crystal  symmetry  theory  frequency of the lowest Γ-point optical mode (negative values denote imaginary frequencies) [cm^-1]
CdHg5S2Te4  P3m1  SG4  14.77